Simulation summary

formula & symmetry & functional & result \\
\hline
Na2SrI4 (sodium strontium iodide) & Imma & r2SCAN+rVV10 & mean atoms-in-molecules (AIM) basin volume for Na 10.7 Å^3; mean atoms-in-molecules (AIM) basin volume for Sr 20.6 Å^3; mean atoms-in-molecules (AIM) basin volume for I 60.3 Å^3 \\
Li2PbTiO4 & Pmn21 & r2SCAN & mean atoms-in-molecules (AIM) basin volume for Li 3.3 Å^3; mean atoms-in-molecules (AIM) basin volume for Pb 23.2 Å^3; mean atoms-in-molecules (AIM) basin volume for Ti 8.3 Å^3; mean atoms-in-molecules (AIM) basin volume for O 16.5 Å^3 \\
Ca2Ni4GaP3 (calcium nickel gallium phosphide) & P-4m2 & r2SCAN & mean atoms-in-molecules (AIM) basin volume for Ca 12.1 Å^3; mean atoms-in-molecules (AIM) basin volume for Ni 13.1 Å^3; mean atoms-in-molecules (AIM) basin volume for Ga 14.2 Å^3; mean atoms-in-molecules (AIM) basin volume for P 18.3 Å^3 \\
RbPtO2 (rubidium platinum oxide) & Cmcm & r2SCAN & mean atoms-in-molecules (AIM) basin volume for Rb 27.3 Å^3; mean atoms-in-molecules (AIM) basin volume for Pt 24.3 Å^3; mean atoms-in-molecules (AIM) basin volume for O 15.6 Å^3 \\